Computed values

## an NbOI2-type monolayer of TaOClI (Cl above, I below), relaxed from a polar start
r2SCAN+rVV10 results
remark: not checked against measurements; it has no polar well
geometric thickness (between the outermost planes of atomic centers): 4.26 Å
vacuum-to-vacuum electrostatic potential step (top minus bottom): -1.028 V

## an α-In2Se3-type monolayer of Al2SSe2 (S-Al-Se-Al-Se from the bottom), relaxed from a polar start, fourfold metal below and sixfold above
r2SCAN+rVV10 results
remark: not checked against measurements; another form is lower than the polar one
geometric thickness (between the outermost planes of atomic centers): 6.09 Å
Δz of the middle anion above the metals' average: 0.349 Å
perpendicular 2D polarization P_⊥ (positive from bottom to top): -17.94 pC/m
vacuum-to-vacuum electrostatic potential step (top minus bottom): -2.026 V